Calculated properties

## gaseous V(O)H3, name: trihydridooxovanadium
binary-encounter-Bethe (BEB) theory on Hartree-Fock orbitals with an ωB97M-V threshold results
remark: not checked against measurements; Hartree-Fock's electronic state may differ from DFT's
electron-impact ionization rate coefficient (Maxwellian electrons, kT = 2 eV): 7.7e-17 m³/s
electron-impact ionization rate coefficient (Maxwellian electrons, kT = 3 eV): 8.5e-16 m³/s
electron-impact ionization rate coefficient (Maxwellian electrons, kT = 5 eV): 6.7e-15 m³/s
electron-impact ionization rate coefficient (Maxwellian electrons, kT = 10 eV): 3.9e-14 m³/s

## gaseous Si(vinyl)Cl, name: chloro(vinyl)silicon
binary-encounter-Bethe (BEB) theory on Hartree-Fock orbitals with an ωB97M-V threshold results
remark: not checked against measurements
electron-impact ionization rate coefficient (Maxwellian electrons, kT = 2 eV): 4.5e-16 m³/s
electron-impact ionization rate coefficient (Maxwellian electrons, kT = 3 eV): 3.2e-15 m³/s
electron-impact ionization rate coefficient (Maxwellian electrons, kT = 5 eV): 1.8e-14 m³/s
electron-impact ionization rate coefficient (Maxwellian electrons, kT = 10 eV): 8.8e-14 m³/s

## gaseous WCp(CO)2(NO), name: dicarbonyl(cyclopentadienyl)(nitrosyl)tungsten
binary-encounter-Bethe (BEB) theory on Hartree-Fock orbitals with an ωB97M-V threshold results
remark: not checked against measurements; Hartree-Fock's electronic state may differ from DFT's
electron-impact ionization rate coefficient (Maxwellian electrons, kT = 2 eV): 1.1e-15 m³/s
electron-impact ionization rate coefficient (Maxwellian electrons, kT = 3 eV): 6.4e-15 m³/s
electron-impact ionization rate coefficient (Maxwellian electrons, kT = 5 eV): 3.3e-14 m³/s
electron-impact ionization rate coefficient (Maxwellian electrons, kT = 10 eV): 1.6e-13 m³/s

## gaseous ZrCl2(OEt), name: dichloro(ethoxo)zirconium
binary-encounter-Bethe (BEB) theory on Hartree-Fock orbitals with an ωB97M-V threshold results
remark: not checked against measurements; Hartree-Fock's electronic state may differ from DFT's
electron-impact ionization rate coefficient (Maxwellian electrons, kT = 2 eV): 5.4e-16 m³/s
electron-impact ionization rate coefficient (Maxwellian electrons, kT = 3 eV): 3.6e-15 m³/s
electron-impact ionization rate coefficient (Maxwellian electrons, kT = 5 eV): 2.2e-14 m³/s
electron-impact ionization rate coefficient (Maxwellian electrons, kT = 10 eV): 1.2e-13 m³/s

## gaseous Ir(MeCp)(chd), name: (1,3-cyclohexadiene)(methylcyclopentadienyl)iridium
binary-encounter-Bethe (BEB) theory on Hartree-Fock orbitals with an ωB97M-V threshold results
remark: not checked against measurements; Hartree-Fock's electronic state may differ from DFT's
electron-impact ionization rate coefficient (Maxwellian electrons, kT = 2 eV): 1.6e-15 m³/s
electron-impact ionization rate coefficient (Maxwellian electrons, kT = 3 eV): 9.7e-15 m³/s
electron-impact ionization rate coefficient (Maxwellian electrons, kT = 5 eV): 5.2e-14 m³/s
electron-impact ionization rate coefficient (Maxwellian electrons, kT = 10 eV): 2.4e-13 m³/s

## gaseous MoH2Cl, name: chlorodihydridomolybdenum
binary-encounter-Bethe (BEB) theory on Hartree-Fock orbitals with an ωB97M-V threshold results
remark: not checked against measurements; Hartree-Fock's electronic state may differ from DFT's
electron-impact ionization rate coefficient (Maxwellian electrons, kT = 2 eV): 2.4e-16 m³/s
electron-impact ionization rate coefficient (Maxwellian electrons, kT = 3 eV): 2e-15 m³/s
electron-impact ionization rate coefficient (Maxwellian electrons, kT = 5 eV): 1.3e-14 m³/s
electron-impact ionization rate coefficient (Maxwellian electrons, kT = 10 eV): 6.8e-14 m³/s

## gaseous MeNH2, name: methylamine
binary-encounter-Bethe (BEB) theory on Hartree-Fock orbitals with an ωB97M-V threshold results
remark: not checked against measurements
electron-impact ionization rate coefficient (Maxwellian electrons, kT = 2 eV): 1.4e-16 m³/s
electron-impact ionization rate coefficient (Maxwellian electrons, kT = 3 eV): 1e-15 m³/s
electron-impact ionization rate coefficient (Maxwellian electrons, kT = 5 eV): 6.8e-15 m³/s
electron-impact ionization rate coefficient (Maxwellian electrons, kT = 10 eV): 3.7e-14 m³/s

## gaseous Ni(CO)2(PF3), name: dicarbonyl(trifluorophosphine)nickel
binary-encounter-Bethe (BEB) theory on Hartree-Fock orbitals with an ωB97M-V threshold results
remark: not checked against measurements; its ionization threshold is unsure; Hartree-Fock's electronic state may differ from DFT's
electron-impact ionization rate coefficient (Maxwellian electrons, kT = 2 eV): 1.7e-16 m³/s
electron-impact ionization rate coefficient (Maxwellian electrons, kT = 3 eV): 1.3e-15 m³/s
electron-impact ionization rate coefficient (Maxwellian electrons, kT = 5 eV): 8.9e-15 m³/s
electron-impact ionization rate coefficient (Maxwellian electrons, kT = 10 eV): 5.7e-14 m³/s